DFT results

* wurtzite GaN (P63mc), Al on Ga's site next to Li on Ga's site, net spin 3 μB at charge +1 and 2 μB at charge 0: DFT-r2SCAN (remark: the same atoms are lower as another defect; the spin is unsure; the carrier changes its orbital on the way; one charge would lose its carrier to a band; from an extrapolated curve; such barriers missed their lab check, and real ones can be far lower) height of the crossing point above the initial-state minimum in the configuration coordinate diagram, hole capture at q = 0 0.17 eV, Marcus barrier for hole capture in charge state 0 0.16 eV
* monoclinic zirconia, Zr_i center, total spin moment of 0 μB in the +4 charge state and 1 μB in the +3 charge state: DD-r²SCAN (remark: an unsure charge correction; the host also self-traps holes; such barriers missed their lab check, and real ones can be far lower) height of the crossing point above the initial-state minimum in the configuration coordinate diagram, hole capture at q = +3 1.98 eV, Marcus barrier for hole capture in charge state +3 1.67 eV
* boron nitride (BN) (F-43m), Cr_B center, total spin moment of 4 μB in the -1 charge state and 5 μB in the -2 charge state: DFT-r2SCAN (remark: such barriers missed their lab check, and real ones can be far lower) electron capture barrier E_b (classical, CCD, initial charge state q = -1) 0.09 eV, Marcus barrier for conduction-band electron capture by the -1 charge state 0.09 eV
* rutile tin dioxide, Fe_Sn center, total spin moment of 4 μB in the 0 charge state and 5 μB in the -1 charge state: DFT-r2SCAN (remark: such barriers missed their lab check, and real ones can be far lower) electron capture barrier E_b (classical, CCD, initial charge state q = 0) 0.00 eV, Marcus barrier for conduction-band electron capture by the 0 charge state 0.01 eV, height of the crossing point above the initial-state minimum in the configuration coordinate diagram, hole capture at q = -1 0.00 eV, Marcus barrier for hole capture in charge state -1 0.00 eV
* monoclinic gallium oxide, Re_Ga center, 6-coordinate Ga site, mean Ga–O bond length 2.00 Å, spin-only moments 1 μB (charge +3) and 2 μB (charge +2): HISS (remark: the carrier changes its orbital on the way; the host also self-traps holes; such barriers missed their lab check, and real ones can be far lower) height of the crossing point above the initial-state minimum in the configuration coordinate diagram, hole capture at q = +2 0.03 eV, Marcus barrier for hole capture in charge state +2 0.02 eV
* β-silicon nitride, (P_Si–P_Si) defect complex, μ_tot(q = +1) = 1 μB, μ_tot(q = 0) = 0 μB, q = +1 in a metastable atomic configuration: DFT-HSE06 (remark: it has rearranged away from the named sites; one charge is never the lowest (negative U); from an extrapolated curve; such barriers missed their lab check, and real ones can be far lower) electron capture barrier E_b (classical, CCD, initial charge state q = +1) 1.05 eV
* HZO (HfZrO4) (Pc), (Ta_Hf–H_i) defect complex, total spin moment of 0 μB in the +2 charge state and 1 μB in the +1 charge state: HISS (remark: one charge is never the lowest (negative U); the pair isn't bound at some charges; from an extrapolated curve; such barriers missed their lab check, and real ones can be far lower) electron capture barrier E_b (classical, CCD, initial charge state q = +2) 0.08 eV
* rocksalt magnesium oxide, Pt_Mg center, total spin moment of 0 μB in the +2 charge state and 1 μB in the +1 charge state: HISS (remark: the carrier changes its orbital on the way; from an extrapolated curve; such barriers missed their lab check, and real ones can be far lower) electron capture barrier E_b (classical, CCD, initial charge state q = +2) 1.07 eV